DFT results

Task: estimate the PBEsol (partly with r²SCAN force constants) + T-matrix and Boltzmann transport result for iridium on the aluminum site (Ir_Al) in AlN (+2 charge state, 1 × 10²⁰ defects per cm³, excluding scattering by free carriers, isotropic average) (remark: the same calculation in r2SCAN missed its lab check on dopants that give free carriers; the defect's scattering is probably a little low; from a small supercell, whose images affect the defect strongly).
Answer: k_L (T = 300 K, boundary scattering length 20 nm) 25.8 W/m·K, k_L (T = 300 K, boundary scattering length 100 nm) 48.7 W/m·K and k_L (T = 300 K, boundary scattering length 1000 nm) 67.4 W/m·K

Task: estimate the HSE06 (partly with r²SCAN force constants) + T-matrix and Boltzmann transport result for Li on Si's site in 4H-SiC in P63mc (4H polytype, quasi-cubic (k) Si site, neutral, 3 unpaired electrons, 1e20 defects/cm³, averaged over directions) (remark: the same calculation in r2SCAN missed its lab check; leaves out scattering by the defect's spin or reorientation; the change in the bonds probably reaches beyond the atoms calculated; from a small supercell, whose images affect the defect strongly).
Answer: κ_L (300 K, defect mass perturbation only) 391 W/m·K and LTC at 300 K with the defect modelled solely by changes in interatomic force constants 175 W/m·K

Q: What does HSE06 (partly with r²SCAN force constants) + T-matrix and Boltzmann transport give for a zinc substitutional (Zn_C) in cubic diamond (C) (1 × 10^20 defects per cm^3, each with charge +1 and 3 unpaired electrons, no phonon scattering by free carriers) (remark: the same calculation in r2SCAN missed its lab check on dopants that give free carriers; leaves out scattering by the defect's spin or reorientation; from a small supercell, whose images affect the defect strongly)?
A: The κ_L (300 K, defect mass perturbation only) is 694 W/m·K and the LTC at 300 K with the defect modelled solely by changes in interatomic force constants is 937 W/m·K.

Q: What does PBEsol (partly with r²SCAN force constants) + T-matrix and Boltzmann transport give for oxygen on the nitrogen site (O_N) in beta-Si3N4 (site: N 2c (3-fold axis), charge state: +1, 1E20 defects/cc, w/o free-carrier scattering, directional avg.) (remark: the same calculation in r2SCAN missed its lab check on dopants that give free carriers; this method makes the pure crystal's conductivity far too high)?
A: The κ_L (300 K, defect mass perturbation only) is 162 W/m·K.

Task: estimate the PBEsol (partly with r²SCAN force constants) + T-matrix and Boltzmann transport result for a nitrogen interstitial defect (N_i) in cubic BAs in F-43m ([defect] = 1×10²⁰ cm⁻³, q = -1, ignoring scattering from mobile carriers) (remark: the same calculation in r2SCAN missed its lab check on dopants that give free carriers; from a small supercell, whose images affect the defect strongly; rough, as an atom is too loosely held to be harmonic; rough, as it relaxed to another structure than r2SCAN's; that move may be an artifact of one k-point; rough, as its distortion may be an artifact of one k-point).
Answer: k_L (T = 300 K, boundary scattering length 20 nm) 19.3 W/m·K, k_L (T = 300 K, boundary scattering length 100 nm) 54.6 W/m·K and k_L (T = 300 K, boundary scattering length 1000 nm) 114 W/m·K

Task: estimate the PBEsol (partly with r²SCAN force constants) + T-matrix and Boltzmann transport result for As on O's site in alpha-Al2O3 in R-3c (charge -1, no free-carrier scattering, averaged over directions) (remark: the same calculation in r2SCAN missed its lab check on dopants that give free carriers; the defect's scattering is probably a little low).
Answer: lattice heat conductivity for 1 × 10¹⁷ defects per cubic centimetre at 300 K 36.4 W/m·K, κ_lat(300 K) at a defect concentration of 1×10¹⁸ cm⁻³ 36.2 W/m·K, lattice thermal conductivity (LTC) with 1 × 10^19 defects/cm^3 at T = 300 K 33.9 W/m·K, lattice thermal conductivity (LTC) with 1 × 10^20 defects/cm^3 at T = 300 K 23.7 W/m·K and κ_L at 300 K with 1 × 10²¹ defects/cm³ 10.7 W/m·K

Q: What does r²SCAN + T-matrix and Boltzmann transport give for hydrogen on the oxygen site (H_O) in corundum-type Ga2O3 (+1 charge state, 1 × 10²⁰ defects per cm³, excluding scattering by free carriers, isotropic average) (remark: this method missed its lab check on dopants that give free carriers)?
A: The κ_L (300 K, defect mass perturbation only) is 16.3 W/m·K.

Task: estimate the r²SCAN + T-matrix and Boltzmann transport result for magnesium on the zinc site (Mg_Zn) in ZnInGaO4 in R3m (ordered host, 1×10²⁰ defects per cm³ in charge state 0) (remark: this method missed its lab check; the real, disordered material conducts heat much less well).
Answer: κ_lat perpendicular to c at 300 K 25.5 W/m·K and lattice thermal conductivity along the c axis at 300 K 19.1 W/m·K

Q: What does HSE06 (partly with r²SCAN force constants) + T-matrix and Boltzmann transport give for a titanium substitutional (Ti_Si) in Si (neutral charge state) (remark: the same calculation in r2SCAN missed its lab check; from a small supercell, whose images affect the defect strongly)?
A: The lattice heat conductivity for 1 × 10¹⁷ defects per cubic centimetre at 300 K is 173 W/m·K, the κ_lat(300 K) at a defect concentration of 1×10¹⁸ cm⁻³ is 168 W/m·K, the lattice thermal conductivity (LTC) with 1 × 10^19 defects/cm^3 at T = 300 K is 139 W/m·K and the lattice thermal conductivity (LTC) with 1 × 10^20 defects/cm^3 at T = 300 K is 78.0 W/m·K.

Q: What does r²SCAN + T-matrix and Boltzmann transport give for tin on the zinc site (Sn_Zn) in ZnO (charge state +2, free-carrier scattering neglected, directionally averaged) (remark: this method missed its lab check on dopants that give free carriers; the defect's scattering is probably a little low; the change in the bonds probably reaches beyond the atoms calculated)?
A: The lattice heat conductivity for 1 × 10¹⁷ defects per cubic centimetre at 300 K is 48.1 W/m·K, the κ_lat(300 K) at a defect concentration of 1×10¹⁸ cm⁻³ is 47.7 W/m·K, the lattice thermal conductivity (LTC) with 1 × 10^19 defects/cm^3 at T = 300 K is 45.1 W/m·K, the lattice thermal conductivity (LTC) with 1 × 10^20 defects/cm^3 at T = 300 K is 32.7 W/m·K and the κ_L at 300 K with 1 × 10²¹ defects/cm³ is 13.7 W/m·K.

Q: What does PBEsol (partly with r²SCAN force constants) + T-matrix and Boltzmann transport give for a lithium interstitial defect (Li_i) in baddeleyite-type HfO2 (charge state +1, free-carrier scattering neglected, directionally averaged) (remark: the same calculation in r2SCAN missed its lab check on dopants that give free carriers; the defect's scattering is probably a little low; the host's anharmonic force constants fit less well than usual)?
A: The lattice heat conductivity for 1 × 10¹⁷ defects per cubic centimetre at 300 K is 13.1 W/m·K, the κ_lat(300 K) at a defect concentration of 1×10¹⁸ cm⁻³ is 13.1 W/m·K, the lattice thermal conductivity (LTC) with 1 × 10^19 defects/cm^3 at T = 300 K is 13.0 W/m·K, the lattice thermal conductivity (LTC) with 1 × 10^20 defects/cm^3 at T = 300 K is 12.0 W/m·K and the κ_L at 300 K with 1 × 10²¹ defects/cm³ is 8.29 W/m·K.

Task: estimate the PBEsol (partly with r²SCAN force constants) + T-matrix and Boltzmann transport result for gallium on the beryllium site (Ga_Be) in α-BeO ([defect] = 1×10²⁰ cm⁻³, q = +1, ignoring scattering from mobile carriers) (remark: the same calculation in r2SCAN missed its lab check on dopants that give free carriers; the defect's scattering is probably a little low).
Answer: κ_lat perpendicular to c at 300 K 178 W/m·K and lattice thermal conductivity along the c axis at 300 K 188 W/m·K

Task: estimate the r²SCAN + T-matrix and Boltzmann transport result for cerium on the magnesium site (Ce_Mg) in MgO ([defect] = 1×10²⁰ cm⁻³, q = +2, ignoring scattering from mobile carriers) (remark: this method missed its lab check on dopants that give free carriers; the defect's scattering is probably a little low).
Answer: LTC at 300 K with the defect modelled solely by changes in interatomic force constants 40.3 W/m·K

Task: estimate the HSE06 (partly with r²SCAN force constants) + T-matrix and Boltzmann transport result for germanium on the gallium site (Ge_Ga) in GaSb (charge state +1, free-carrier scattering neglected) (remark: the same calculation in r2SCAN missed its lab check on dopants that give free carriers; the defect's scattering is probably a little low; the change in the bonds probably reaches beyond the atoms calculated).
Answer: lattice heat conductivity for 1 × 10¹⁷ defects per cubic centimetre at 300 K 40.8 W/m·K, κ_lat(300 K) at a defect concentration of 1×10¹⁸ cm⁻³ 40.8 W/m·K, lattice thermal conductivity (LTC) with 1 × 10^19 defects/cm^3 at T = 300 K 40.5 W/m·K, lattice thermal conductivity (LTC) with 1 × 10^20 defects/cm^3 at T = 300 K 38.6 W/m·K and κ_L at 300 K with 1 × 10²¹ defects/cm³ 29.6 W/m·K